First-principles data

r2SCAN+rVV10 gives Cs$_2$Rb$_3$KBr$_6$ (space group C2/m, #12) a hole mass (along a) of 3.2 m_e, a hole mass (along b) of 4.6 m_e and a hole mass (normal to the ab plane) of 5.2 m_e. r²SCAN gives diindium trioxide (In$_2$O$_3$) (space group P6$_3$/mmc, #194) a hole mass (in the ab plane) of 3.5 m_e and a hole mass (along c) of 4.9 m_e. r2SCAN+U predicts that La$_2$NiOsO$_6$ (space group R$\bar{3}$, #148) has a hole mass (in the ab plane) of 11 m_e and a hole mass (along c) of 2.7 m_e. r2SCAN+rVV10 predicts that C$_{13}$H$_{18}$BrNO (space group P2$_1$, #4) has a hole mass (along b) of 28 m_e and a hole mass (along c) of 29 m_e. r²SCAN predicts that CsSF5 (space group P21/m) has a hole mass (along b) of 9.9 m_e, a hole mass (at 3° from c) of 15 m_e and a hole mass (at 3° from the normal to the bc plane) of 30 m_e. r²SCAN predicts that zinc metagermanate ilmenite has a hole mass (in the ab plane) of 4.6 m_e and a hole mass (along c) of 1.8 m_e. r2SCAN+rVV10 gives C$_6$H$_2$Cl$_3$NO$_2$ (space group P$\bar{1}$, #2) a hole mass (along b) of 2.0 m_e and a hole mass (at 7° from a) of 12 m_e. r2SCAN+rVV10 predicts that Mg(CH$_2$N$_5$)$_2$·4H$_2$O (space group P$\bar{1}$, #2) has a hole mass (at 6° from c) of 2.4 m_e and a hole mass (at 28° from a) of 16 m_e. r²SCAN predicts that RbIrTeO$_6$ (space group P312, #149) has a hole mass (in the ab plane) of 1.4 m_e. r2SCAN+rVV10 gives C$_{16}$H$_{14}$N$_2$O$_3$ (space group P$\bar{1}$, #2) a hole mass (along b) of 5.4 m_e and a hole mass (at 20° from [101]) of 39 m_e. r²SCAN predicts that KBeScS$_3$ (space group Cmcm, #63) has a hole mass (along a) of 0.27 m_e, a hole mass (along c) of 2.4 m_e and a hole mass (along b) of 6.7 m_e. r²SCAN gives Sr$_2$PdTeO$_6$ (space group C2/m, #12) a hole mass (along b) of 1.7 m_e and a hole mass (along c) of 2.6 m_e. r2SCAN+rVV10 gives C$_5$H$_8$NO$_4$Tl (space group P2$_1$, #4) a hole mass (along b) of 1.9 m_e and a hole mass (along a) of 4.4 m_e. r²SCAN gives Cs$_2$U$_3$O$_8$(TeO$_3$)$_2$ (space group P$\bar{1}$, #2) a hole mass (at 21° from [1−10]) of 4.7 m_e, a hole mass (at 16° from [110]) of 8.1 m_e and a hole mass (at 13° from the normal to the ab plane) of 11 m_e. r2SCAN+rVV10 predicts that Ba$_4$AsTe$_2$Cl (space group P2/m, #10) has a hole mass (along b) of 0.43 m_e, a hole mass (along [101]) of 0.57 m_e and a hole mass (at 2° from [10−1]) of 2.6 m_e. r²SCAN gives ordered ZnSe$_{0.2}$S$_{0.8}$ (space group I$\bar{4}$m2, #119) a hole mass (in the ab plane) of 0.66 m_e and a hole mass (along c) of 1.2 m_e.